DFT (PBE) predicts that Ta2Ni5 [C2/m] has a volume per atom of 12.8 Å³/atom.